When BiSbV2O8 (I-4, No. 82) is calculated with TM (remark: doubtful: the cell and its end members may not have kept one structure), the E_mix (ref. BiVO4 and SbVO4, both I41/a) is 3.561 meV/atom.
We ran N12 on MgHgTe2 (I-42d) (remark: doubtful) and found that its relative permittivity ε_r (electronic contribution, averaged over directions) is 8.888 and its long-wavelength refractive index n_∞ averaged over polarisation directions is 2.981.
We ran r2SCAN on the (010) surface of MgY3Ir2RhZn2 (Amm2) (18.5 Å film) and found that its surface energy is 1.51 J/m^2.
When an Al_{Ge} center in BaRh3Ge2 (P6/mmm, No. 191) (1 in 12) is calculated with r2SCAN+SOC (remark: doubtful: it includes the strain energy of another functional's geometry), the ΔE_sub is -0.09 eV.
When a Sb_{Te} center in Cu2CdSiS2Te2 (C2, No. 5) (1 in 8) is calculated with HSE06 (remark: doubtful: it includes the strain energy of another functional's geometry), the ΔE_sub is 1.51 eV.
We ran PBEsol on a (100) film of Ca3Mg2Al7 (about 14 Å thick (on the ordered crystal's own axes), with Sn for the outermost Al) (remark: doubtful: a label or description may not fit the structure that was computed) and found that its DOS near E_F (about ±0.2 eV) is 0.436 states/eV per atom.
We ran HSE06 on a Va_{Ge} (q = 0) center in La3RhAl3Ge2 (P31m, No. 157) (27-atom cell, from the pure elements) (remark: doubtful: it includes the strain energy of another functional's geometry) and found that its formation energy E_f is 2.33 eV.
When a sheet of Nb2Sn3S10 (C2/m) (2 layers) is calculated with HISS (remark: doubtful: differences from other cells or methods may come from unequal k-meshes, smearings or other settings), the theoretical electronic band gap is 0.53 eV.
When Ag2HgSnSe4 (Pmn21, No. 31) is calculated with HSE06, the theoretical electronic band gap is 0.46 eV.
When Ca2La3Ir2(110) surface (C2/m, No. 12) (3.7 Å film) is calculated with vdW-DF2, the vacuum work function is 1.85 eV.
When an Ag_{Cu} (q = 0) center (site 1 of 6) in Ag5Cu6Al (Cm, No. 8) (36-atom cell, from the pure elements) is calculated with PET-OMat-S (machine-learned potential), the formation energy E_f is 0.31 eV.
When a Va_{Se} (q = 0) center (next to 2 Al and 1 P) in AlPSe3 (C2/m, No. 12) (30-atom cell, from the pure elements) is calculated with LDA (remark: doubtful: it includes the strain energy of another functional's geometry), the formation energy E_f is 1.85 eV.
We ran HSE06 on ordered Sr3In0.5Al0.5(100) surface (I4/mmm, No. 139) (14.3 Å film) (remark: doubtful: it includes the strain energy of another functional's geometry) and found that its surface energy is 0.42 J/m^2.
We ran M06-SX on a Sn_{Si} center in ZnSiO3 (Ibam, No. 72) (25% Sn) and found that its theoretical width of the largest electronic gap close to E_F is 4.870 eV and its theoretical electronic gap between occupied and empty levels is 4.870 eV.
We ran HSE06 on a Si_{Ti} (q = 0) center (site 2 of 4) in Ti4RuNi3Si4 (Pm, No. 6) (24-atom cell) and found that its DOS near E_F (about ±0.4 eV) is 0.372 states/eV per atom.
We ran r2SCAN on a Li_{Zn} center (site 1 of 3) in ordered Cd0.5Zn0.5Te (P1, No. 1) (1 in 6) and found that its ΔE_sub is -0.06 eV.
We ran HSE06 on a Va_{Sr} (q = 0) center (site 4 of 5) in Sr14CaMg (P4/mmm, No. 123) (32-atom cell, from the pure elements) (remark: doubtful: it includes the strain energy of another functional's geometry) and found that its formation energy E_f is 1.11 eV.
When Co(0001) surface (R-3m, No. 166) (14.7 Å film) is calculated with r2SCAN, the surface energy is 2.27 J/m^2. Measurements on Co (Fm-3m) find a mean surface energy of 2.282 J/m² (high temperature, near melting point).
When VCo3Ni4(100) surface (I4/mmm, No. 139) (3.4 Å film) is calculated with PBEsol, the vacuum work function is 4.89 eV.
We ran mBEEF on a Va_{Mg} (q = 0) center (site 4 of 4) in Mg7In4Sn (P-3m1, No. 164) (48-atom cell, from the pure elements) (remark: doubtful: it includes the strain energy of another functional's geometry) and found that its formation energy E_f is 0.94 eV.
We ran HSE06 on the (110) surface of Ti3MoNi2 (P4/mmm) (6.6 Å film) (remark: doubtful: it includes the strain energy of another functional's geometry) and found that its surface energy is 2.16 J/m^2.
When Sn substituting for In in Mg3HfIn4 (C2/m) (1 in 16) is calculated with N12, the DOS near E_F (about ±0.4 eV) is 0.475 states/eV per atom.
When an In_{Al} center in AgAlSe2O8 (C2/m, No. 12) (1 in 4) is calculated with r2SCAN, the lattice parameter a is 8.200 angstrom, the b is 5.383 angstrom, the length of lattice vector c is 7.286 angstrom, the average of the 6 shortest interatomic distances from the doping site is 2.127 angstrom and the relative change in mean atomic volume is 3.241 %.
We ran HSE06 on Te substituting for P (site 3 of 4) in In5AlP4As2 (Pm) (1 in 16) (remark: doubtful) and found that its ΔE_sub is 1.13 eV.